a Si dangling bond (backed by two Si and one Ge) near the interface of HfO2/SiO2 on Si0.75Ge0.25(001) strained to Si (0.4 Å into the Si0.75Ge0.25 from interface 1, the upper (001) face of Si0.75Ge0.25 against SiO2, total charge 0, reaction: Si-H + H2O → Si-OH + H2) was studied in HSE06 (remark: one path at one site in one model; the molecule starts bonded to another atom; the products have a lower arrangement; not checked against measurements), where its reaction energy (final less initial state) equals 1.56 eV. Within r2SCAN, vacant O site near the junction of HfO2 with the (001) surface of Si (2.7 Å into the amorphous HfO2 from interface 1, the upper (001) face of Si against HfO2, total charge 0, reaction: the O vacancy + H2 → 2 H on its cations) (remark: one path at one site in one model; the start was held apart, and is no minimum; the H2 is bound to the site; not checked against measurements) is found to have a reaction energy (final less initial state) of -2.09 eV.